Calculations on the reaction Ni(tmeda)Cl2* → NiCl2* + tmeda* on Ni/Si-terminated NiSi(111) precovered with 5.2 Cl per nm² (1.54 nm² cell, tmeda: tetramethylethylenediamine) with harmonic transition-state theory on RPBE//rev-vdW-DF2 (remark: the layer rearranges into a higher form than its reference, and a lower one may exist; the search may have missed a lower arrangement of the layer; the path may rise further; any barrier to entering the layer is left out; only an estimate, as no saddle converged; may be too fast, as any rise to the separated fragments isn't counted; may be bound too weakly, as this method favours another spin) yield a log10 of the reaction probability per collision from the gas (300 °C, if the layer doesn't block it) of -19.9. With harmonic transition-state theory on RPBE//rev-vdW-DF2, we obtain for CH₃OH* → CH₃O* + H* on Cp-precovered Ir(111) (1.9 Cp/nm²) (surface cell area 1.61 nm²) (remark: the layer has a lower arrangement that the search missed; any barrier to entering the layer is left out) a log10 of the reaction probability per collision from the gas (300 °C, if the layer doesn't block it) of -11.0. Calculations on the reaction Rh(cod)(Cp)* → Rh(cyclo[CH2CH2CHCHCH2CHCHCH])(Cp)* + H* on Rh(211) precovered with 7.9 O per nm² (1.78 nm² cell, cod: 1,5-cyclooctadiene) with harmonic transition-state theory on rev-vdW-DF2 (remark: this method missed its lab check on clean surfaces' barriers; the barrier may be too high, as the path starts above the reactants' lowest state; the layer rearranges into a higher form than its reference, and a lower one may exist; may be too fast, as any rise to the separated fragments isn't counted) yield a log10 of the reaction probability per collision from the gas (300 °C, if the layer doesn't block it) of -5.1. Calculations on the reaction MoH2(EtCp)2* → MoH2(cyclo[C(CH2CH2)CHCHCHCH])(EtCp)* + H* on Mo(110) precovered with 1.7 (EtCp) per nm² (surface cell area 1.75 nm²) with harmonic transition-state theory on RPBE//rev-vdW-DF2 (remark: may be too fast, as any rise to the separated fragments isn't counted) yield a log10 of the reaction probability per collision from the gas (300 °C, if the layer doesn't block it) of -16.0. With harmonic transition-state theory on optB88-vdW//rev-vdW-DF2, we obtain for the reaction Si₂Cl₆* → 2 SiCl₃* on Si-terminated tetragonal MoSi₂(112) precovered with 9.7 O per nm² (surface cell area 1.24 nm²) (remark: the same calculation in rev-vdW-DF2 missed its lab check on clean surfaces' barriers; the surface itself rearranges; counts from the reactant's rearranged layer; the top may be too high, as its layer is in a higher form than the reactant's; the search may have missed a lower arrangement of the layer; may include a further rebuilding of the surface; a lower path may have been missed; only an estimate, as no saddle converged; may be too fast, as any rise to the separated fragments isn't counted) a log10 of the reaction probability per collision from the gas (300 °C, if the layer doesn't block it) of -13.9. With harmonic transition-state theory on rev-vdW-DF2, we obtain for (CH₃)₃CNH₂* → CH₃C(CH₂)(CH₃)NH₂* + H* on Cp-precovered Ru(0001) (1.9 Cp/nm²) (surface cell area 1.59 nm²) (remark: this method missed its lab check on clean surfaces' barriers; any barrier to entering the layer is left out; may be too fast, as any rise to the separated fragments isn't counted) a log10 of the reaction probability per collision from the gas (300 °C, if the layer doesn't block it) of -0.8. With harmonic transition-state theory on r2SCAN+rVV10//rev-vdW-DF2, we obtain for adsorbed Si₃H₈ → adsorbed SiH₃SiH₂SiH₂ + adsorbed H on Co/Si-terminated CoSi(100) bearing 3.2 Me-amd ligands per nm² (1.56 nm² cell, Me-amd: N,N'-dimethylacetamidinate) (remark: the same calculation in rev-vdW-DF2 missed its lab check on clean surfaces' barriers; the layer has a lower arrangement that the search missed; the slab's lower magnetic state isn't used) a log10 of the reaction probability per collision from the gas (300 °C, if the layer doesn't block it) of -0.7. With harmonic transition-state theory on r2SCAN+rVV10//rev-vdW-DF2, we obtain for the reaction NiCp(NO)* → Ni(cyclo[CCHCHCHCH])(NO)* + H* on Al/Ni-terminated NiAl(110) precovered with 22.4 Ni per nm² (surface cell area 0.94 nm²) (remark: the same calculation in rev-vdW-DF2 missed its lab check on clean surfaces' barriers; the surface itself rearranges; may include the slab's own magnetism; the layer rearranges into a higher form than its reference, and a lower one may exist; may be too fast, as any rise to the separated fragments isn't counted) a log10 of the reaction probability per collision from the gas (300 °C) of 0.0. Calculations on the reaction RuCl2(CO)3* → RuCl(CO)3* + Cl* on Al-terminated RuAl(100) precovered with 1.9 CH3CH(CH2)CH3 per nm² (1.07 nm² cell) with harmonic transition-state theory on RPBE//rev-vdW-DF2 (remark: no saddle was found on the path; may be too fast, as any rise to the separated fragments isn't counted) yield a log10 of the reaction probability per collision from the gas (300 °C, if the layer doesn't block it) of 0.0.